TiSc₄N₅ (1 0 1) surface [I4/mmm, no. 139], terminated by a half layer of Sc, with N and Ti beneath by r2SCAN => electron work function 3.4 eV
Cu3SbS4 [Pmn21], (010) surface, ending in Cu2S2 over S by r2SCAN => electron work function 4.9 eV
L21 AlNbNi₂ (1 0 0) surface, NbAl-terminated, with 2 Ni beneath by r2SCAN => electron work function 4.2 eV
IrSnAuS₃ (0 0 1) surface [Cmcm, no. 63], AuSnS-terminated, with S beneath by r2SCAN => electron work function 4.5 eV